DFT results

With PET-OMat-S (machine-learned potential), we obtain for Nb<sub>2</sub>TaB<sub>2</sub> in P4/mbm a single-crystal elastic constant C44 of 179.1 GPa, a maximum zone-centre vibrational frequency of the computational cell of 600.3 cm⁻¹, a ΔE<sub>mix</sub> vs. P4/mbm Nb<sub>3</sub>B<sub>2</sub> and P4/mbm Ta<sub>3</sub>B<sub>2</sub> of -7.321 meV atom⁻¹, a VRH Poisson's ratio of 0.229, a longitudinal wave velocity of the polycrystalline aggregate of 6.872 km/s and a transverse acoustic velocity v<sub>T</sub> in polycrystalline form of 4.075 km/s.
Calculations on Cl substituting for S (site 4 of 5) in W4S5Se3 in P3m1 (1 in 15) with PBE+D3(BJ) (remark: doubtful) yield a net spin magnetic moment per cell of 0.351 Bohr magnetons and a largest single-site spin moment (m<sub>max</sub>) of 0.062 Bohr magnetons.